Computed values

compound; symmetry; system; method; remark; electron affinity [eV]; measured
Si5C; I-4m2; (100) surface, 5.3 Å film, hydrogen-capped; r²SCAN; -; 3.80; -
Hf₂SnS₅O; -; nanosheet; HSE06@PBE; doubtful; 4.67; -
wurtzite carborundum; -; (10-10) facet, H-terminated 21.4 Å slab; HSE06@PBE; -; 2.08; -
HfTiO4; C2/m; (001) surface, 14.4 Å film; r²SCAN; -; 3.41; -
In₄AlPAs₄; #160; (11-20) facet, 8.6 Å thick film; PBE+D3; -; 3.87; -
bismuth tellurium iodide; -; Si substitutional on Bi (Si(Bi)) in a sheet, in-plane strain ε_xx = ε_yy = +0.75%, 25% Si; GGA-PBE; doubtful; 5.00; -
zinc-blende GaAs; F-43m; (110) surface, 16.1 Å film; rev-vdW-DF2; -; 4.29; electron affinity = 4.07 eV (single crystal, (110) face, photoelectric threshold minus gap)
ScGaAlN₃; #44; (010) facet, 6.5 Å thick film; RPBE; -; 2.31; -
CsCl; Pm-3m; (110) surface, 11.2 Å film; DFT-LDA; -; 1.13; -
silicon(IV) oxide; -; (001)-cut slab, ~7 Å thick; r²SCAN+rVV10; -; 4.36; -
β-gallium monosulfide; #194; nanosheet, 4-layer-thick film; DFT-LDA; -; 4.01; -
rutile titanium(IV) oxide; -; (100) facet, 11.6 Å thick film; GGA-PBE; -; 5.54; TiO2 (rutile, P42/mnm): electron affinity = 3.9 eV (approximate)